Simulation summary

α-GaN, Ge-vacancy pair (GeGa–VGa), charge +1, spin 3/2, about C1 symmetry, nucleus: Ga with 4 N at 1.93 to 1.94 Å, 1.94 Å from the atom with the most spin
functional: r2SCAN on HSE06 geometries
remark: the ground state is unsure; the isotropic part lacks core polarization; in a test radical the isotropic part was over 25% off the all-electron value
A_iso(⁶⁹Ga): -34.7 MHz
anisotropic part (A∥ − a_iso)/2 of the ⁶⁹Ga hyperfine interaction: 1.02 MHz

one Pt atom on free-standing monolayer 1H-MoSe2 with two neighbouring empty Se columns
functional: HSE06+rVV10 on r2SCAN+rVV10 geometries
remark: not checked against measurements; leaving the opening costs more
barrier to cross the sheet from its landing position: 0.26 eV

O(2×1)/Mo(110) with threefold-hollow adsorption at θ_O = 0.5, surface Mo atom (bonded to 2 O and 10 Mo, and to N of the adsorbate; 1.1 Å below the adsorbate-free surface's top heavy atom) beside intact adsorbed Hf(NMe2)4, coverage 0.89 per nm²
functional: RPBE ΔSCF on r2SCAN+rVV10 geometries
remark: its lab check passed, but had no case like this; partly dissociated, with a bond stretched by over 18%; at best metastable, as a reacted form is lower
BE(Mo 3d5/2) relative to the Fermi edge with single-line experimental calibration: 228.32 eV
Mo 3d5/2 binding energy shift relative to the substrate peak: 0.42 eV

BeO (wurtzite, P6_3mc), stress-free
functional: hybrid DFT (HSE06)
remark: not checked against measurements
thickness-mode electromechanical coupling coefficient kt²: 0.2 %

gas-phase dissociative electron attachment e⁻ + MgCl(OEt) → Mg(OEt) + Cl⁻
functional: r2SCAN-D4//ωB97X-D3(BJ)
remark: not checked against measurements
thermochemical threshold Eth(0 K): 1.15 eV

AlN (P6_3mc), wurtzite structure, in uniaxial strain normal to (0001), lateral lattice held
functional: DFT (r2SCAN)
length of the most stretched Al–N bond at 15% tensile strain: 2.191 Å
length of the most stretched Al–N bond at 16.5% tensile strain: 2.247 Å
length of the most stretched Al–N bond at 18% tensile strain: 2.311 Å

subsurface S_i in CoSi2(111) (Si termination), 2.0 S atoms/nm², most stable site 2.58 to 5.16 Å deep
functional: rev-vdW-DF2
remark: metastable, as a structure with a displaced host atom lies over 1 eV lower
vertical position of S above the clean surface's outermost atoms: -5.19 Å
d_min(S–Si): 2.08 Å
d_min(S–Co): 2.10 Å
S Bader charge: -1.23 e

the gas-phase ligand exchange GaF3 + Si2H6 → GaHF2 + SiH3SiH2F
functional: transition-state theory with Eckart tunneling on PW6B95-D3(BJ)//ωB97X-D3(BJ)
remark: not checked against measurements; overstated, as the saddle lies below the reactants
log₁₀ of the second-order rate constant (cm³ molecule⁻¹ s⁻¹) in the infinite-pressure limit at 100 °C: -14.3
log₁₀ of the second-order rate constant (cm³ molecule⁻¹ s⁻¹) in the infinite-pressure limit at 200 °C: -14.2
log₁₀ of the second-order rate constant (cm³ molecule⁻¹ s⁻¹) in the infinite-pressure limit at 300 °C: -14.1
log₁₀ of the second-order rate constant (cm³ molecule⁻¹ s⁻¹) in the infinite-pressure limit at 400 °C: -14.1

H at the Σ3 (112)[1-10] symmetric tilt grain boundary in fcc Al, most stable site, one solute atom per 0.78 nm²
functional: DFT (r2SCAN)
nearest Al neighbour distance from the H solute: 1.75 Å
Bader charge on the H solute atom: -1.00 e
volume of the Voronoi polyhedron around the H solute: 11.8 Å^3

a-InGaZnO4 (cooling rate 3 K/ps), O atom (bonded to 1 Ga and 2 Zn at 1.82 to 1.90 Å), defect-free, quenched sample 2
functional: DFT (r2SCAN)
remark: such values missed their lab check; a learned potential made the glass
¹⁷O QCC (C_Q): 3.52 MHz
electric field gradient asymmetry parameter: 0.36

MoCl⁺ + CO + 2e⁻ channel in electron ionization of gas-phase MoCl(CO)
functional: ωB97M-V//ωB97X-D3(BJ)
remark: not checked against measurements
thermochemical threshold Eth(0 K): 9.33 eV

gaseous ZrBr, name: zirconium monobromide
functional: ωB97M-V without VV10//ωB97X-D3(BJ)
remark: not checked against measurements; a ground state's spin is unsure
static electronic polarizability (αxx + αyy + αzz)/3: 18.8 Å^3

a-SiO2 (4.1 OH/nm²), Mo(CO)6 adsorbed on a full inhibitor layer of butanoic acid (bound by nPrCOOH + OH* → C4H7O2* + H2O; 3.4 per nm²), 1.45 nm² cell
functional: optB88-vdW//r2SCAN+rVV10
remark: not checked against measurements; one patch of a glass that a learned potential made; the slab has a lower form
non-dissociative adsorption energy (negative if bound): -0.74 eV

bare W(110), reaction ethanedithiol → C2H5S2* + H* (by S-H scission; ethanedithiol = 1,2-ethanedithiol), 1.13 nm² cell
functional: r2SCAN+rVV10
partial charge of the reacting S atom at the transition state from Bader analysis: -0.45 e
partial charge of the reacting H atom at the transition state from Bader analysis: -0.02 e

Si(100)-p(2×2) (clean, buckled dimers), C atom (in C2H6Al; bonded to 3 H and Al; one of 2 alike) of reacted AlMe3 (split into C2H6Al (on Si) and CH3 (on Si)), coverage 0.85 per nm²
functional: r2SCAN on r2SCAN+rVV10 geometries
remark: other products may be lower
ground-state Bader charge of C: -0.71 e
C Bader charge (core-hole state, incl. hole charge): -1.34 e
Bader electrons gained by the adsorbate upon core-hole creation (overestimates the charge transfer): 0.26
range of initial-state C 1s core-level shifts among like atoms (max − min): 0.06 eV

gas-phase reaction ZrCl4(OMe2) → ZrCl4 + Me2O
functional: PBE0-D3(BJ)
reactant Zr-O distance to the leaving group: 2.377 Å
total WMBO to the leaving ligand: 0.25
relaxed force constant of the cleaved bond, before cleavage: 61 N/m
q_Bader(LG), reactant (LG = leaving group): 0.04 e
electronic dissociation energy to unrelaxed fragments: 109 kJ mol⁻¹